Computed values

compound, space group, case, method, remark, defect formation energy [eV]
triclinic FePO4 (iron phosphate), P-1, "neutral missing oxygen atom (site 1 of 4), vs. pure elements, 36 atoms/cell", HSE06, doubtful: it includes the strain energy of another functional's geometry, 4.32
monoclinic Ag3Zn4Al2, C2/m, "neutral missing silver atom (next to 2 Ag, 4 Al and 6 Zn), vs. pure elements, 36 atoms/cell", r²SCAN, -, 0.51
cubic MnCo4In, F-43m, "neutral cobalt antisite on the manganese site, vs. pure elements, 24 atoms/cell", SevenNet-0 (machine-learned potential), -, 0.57
Ba3Ti2SnO9, Cmm2, "neutral Ba-on-Ti antisite, 30-atom cell, from the pure elements", PBEsol, -, 8.31